Calculated properties

When the (010) surface of In4P3As [Cm] (8.4 Å film) is calculated with DFT-PBEsol, the surface energy is 0.57 J m-2.
When the ordered Sc₀.₅Al₀.₅N(110) surface [P4/mmm, no. 123] (d_slab = 6.5 Å) is calculated with DFT-PBE, the surface energy is 1.00 J m-2.
When the (100) surface of PtNiGe2 [Pmn21] (5.4 Å film) is calculated with DFT-PBEsol, the surface energy is 1.51 J m-2.
We ran DFT-PBEsol on the FeNbO₄(100) surface [Cmmm, no. 65] (d_slab = 9.8 Å) (remark: not the ground state) and found that its surface energy is 1.10 J m-2.